DFT results

the reactant complex of the gas-phase ligand exchange Hf(CH3)3I + Al(CH3)3 → Hf(CH3)4 + Al(CH3)2I, singlet / ωB97X-D3(BJ) / C-Al Mayer bond order (additional bond between the two reactants) 0.73 / total Hirshfeld charge on the first reactant's atoms -0.07 e